DFT results

Crystal	Symmetry	Case	Method	Remark	Result
gaseous BrNO	-	name: nitrosyl bromide	ωB97M-V without VV10//ωB97X-D3(BJ)	not checked against measurements	α_iso (static, electronic) 6.30 Å³
Si₃Ge (space group P-4m2) in which Te replaces 2.08% of the Si atoms (7.5×10²⁰ cm⁻³)	-	ordered alloy, periodic array of neutral dopants, site beside 2 Si and 2 Ge, at the undoped r2SCAN lattice, site symmetry mm2, no spin-orbit coupling	LAK on r2SCAN geometries	not checked against measurements; another form is close in energy, and other methods may prefer it	Fermi energy referenced to the CBM (RBA, dopant-free host, same electron density) 0.499 eV; Fermi-level DOS of the undoped crystal in the rigid-band approximation (RBA) at the same electron density n 7.3e+21 per eV per cm³
O atom transfer from adsorbed CH₃O to the Si-terminated NiSi₂(111) surface, leaving CH₃*	-	-	RPBE//rev-vdW-DF2	-	transition-state energy relative to the adsorbed reactant 2.34 eV
amorphous InGaZnO4 of low density (4.75 g/cm³)	-	O atom (neighbours Ga at 1.94 Å (which has 3 O), Zn at 2.10 Å (4 O), In at 2.22 Å (4 O), In at 2.35 Å (5 O); H at 1.90 Å; 1.9 Å from the defect) at an O vacancy holding two H (charge +1; as two H on metals; the missing O was bonded to 2 In and 1 Ga; nearest metals Ga at 1.7 Å, In at 2.0 Å, In at 2.4 Å, Ga at 3.3 Å and Zn at 3.9 Å)	LAK on r2SCAN geometries	a learned potential made the glass; the structure isn't a minimum in HSE06; this form is never the stable one in HSE06	l = 0 component of the spin population in the atom's PAW augmentation sphere 0.011 electrons; np↑ − np↓ within the atomic PAW sphere 0.196 electrons
bixbyite diindium trioxide	-	beryllium dopant on an indium site, In site with C2 symmetry, -1 charge state, Be off-center, free-carrier scattering neglected, defect concentration 1×10²⁰ cm⁻³	HSE06 (partly with r2SCAN force constants) + T-matrix and Boltzmann transport	the same calculation in r2SCAN missed its lab check on dopants that give free carriers	κL (300 K, defect mass perturbation only) 12.2 W/(m K)
TaCr₂ intermetallic	P6₃/mmc	structure optimized with r2SCAN	r2SCAN with spin–orbit coupling + Boltzmann transport with a constant relaxation time	the same calculation in r2SCAN missed its lab check on Hall coefficients for a constant mean free path; the mean Hall coefficient's sign depends on the scattering that is assumed	ordinary low-field Hall coefficient RH for B ∥ a at 295 K (negative for electrons) 0.211 ×10⁻¹⁰ m³/C; RH (ordinary, B → 0, B ∥ c, T = 295 K, negative if electron-like) 5.10 ×10⁻¹⁰ m³/C; directional mean of the ordinary Hall coefficient for ωcτ ≪ 1 at 295 K (RH < 0 for electrons) 1.84 ×10⁻¹⁰ m³/C
OH-terminated amorphous Al₂O₃ (7.2 OH nm⁻²)	-	reaction Si(nPr)Cl3 → Si(nPr)Cl2* + Cl* (Si(nPr)Cl3 = trichloro(propyl)silane), 1.11 nm² supercell	r2SCAN+rVV10	one patch of a glass that a learned potential made; the slab has a lower form	length of the Si-O bond created by the reaction, measured in the product 1.71 Å; length of the Cl-Al bond created by the reaction, measured in the product 2.36 Å
gas-phase ion-pair formation e⁻ + SiMe2(OSiMe3)2 → (CH3)2SiOSi(CH3)2OSi(CH3)3⁺ + CH3⁻ + e⁻	-	parent molecule: octamethyltrisiloxane	B2GP-PLYP-D3(BJ)//ωB97X-D3(BJ)	not checked against measurements	minimum energy thermochemically required for the reaction at 0 K 9.53 eV
reaction Ir(MeCp)(cod)* → Ir(cyclo[C(CH2)CHCHCHCH])(cod)* + H* on Ir(211)	-	cod: 1,5-cyclooctadiene	optB88-vdW//rev-vdW-DF2	this method puts whole depositions too far uphill	reaction energy for separately adsorbed reactants and products -0.88 eV
bare Mo(110)	-	TiCl4 adsorbed, 1.12 nm² cell, gas at 10 Pa	transition-state theory on r2SCAN+rVV10	the adsorbed molecule has a nearly broken bond	log10 θ_mol,eq (fractional, non-reactive) at 250 °C 0.0
cobalt disilicide	Fm-3m	lithium dopant on a silicon site, rich conditions defined by equilibrium with the elemental solids or by vacancy formation energies falling to zero, other intermetallic or compound phases disregarded	RPBE on r2SCAN geometries	not checked against measurements	heat of solution of bulk lithium at the Co-rich limit 0.68 eV; heat of solution of bulk lithium at the Si-rich limit 1.30 eV
hydrolytic cleavage of the germanium–silicon bond of the SiGe model compound GeH(SiH₃)(OH)-SiH₃ by H2O in an aqueous medium	-	+3 explicit H2O, pure H2O, direct, no adduct	ωB97M-V/SMD//B3LYP-D4	this method missed its lab check	Gibbs free energy of association of the separated reactants into the reactant complex at 25 °C 13.8 kJ mol⁻¹; transition-state free energy relative to infinitely separated reactants at 25 °C (Ge–O bond forms as Ge–Si bond breaks, with H transfer) 166.6 kJ mol⁻¹; relative Gibbs energy of the post-reaction complex (25 °C, separated reactants as zero) -5.3 kJ mol⁻¹
the Σ33 (714)[11-2] symmetric tilt grain boundary in rock-salt TiN	-	-	r2SCAN	not checked against measurements	separation work with plain, relaxed crystal surfaces as the final state 2.75 J/m²; ideal work of cleavage of the bulk crystal on the GB planes 5.16 J/m²
amorphous In-Ga-Zn oxide (In:Ga:Zn = 2:1:2)	-	O atom (bonded to 2 In, 1 Ga and 1 Zn; 3.01 Å from the defect) at an O vacancy holding two H (charge +2; as one H on metal and a hydroxyl; the missing O was bonded to 3 In and 1 Ga; nearest metals Ga at 1.8 Å, In at 2.3 Å, In at 2.5 Å, In at 2.5 Å and Ga at 3.6 Å)	r2SCAN	such values missed their lab check; a learned potential made the glass	¹⁷O QCC (C_Q) -3.37 MHz; EFG asymmetry parameter η 0.66
O vacancy adjacent to the Si(001)/SiO₂ interface in model 2	-	1.4 Å into the Si from interface 1, total charge 0, reaction: Si-Si + HF → Si-F + H-Si	HSE06	one path at one site in one model; may include a change elsewhere in the stack; not checked against measurements	Ea (forward) 1.61 eV; activation energy of the reverse reaction 1.91 eV; energy difference between final and initial states, E_f − Ei -0.30 eV
wurtzite Al₀.₈₃Sc₀.₁₇N with 16.7% Y on the cation sublattice	-	zero stress, one Al₃₂Sc₈Y₈N₄₈ special quasirandom structure (SQS)	r2SCAN+rVV10	not checked against measurements	unit-cell dimension a 3.307 Å; unit-cell edge c 5.078 Å